Calculated properties

PBEsol gives a (11-20) slab of Pt₃Ni₅ intermetallic [R3m] (film thickness 6.6 Å) an electronic DOS in a window of about ±0.2 eV centered on the Fermi energy of 1.719 states/eV per atom, a spin polarization ratio near the Fermi energy of -60.04 % and a maximum local spin moment of 0.882 μ_B.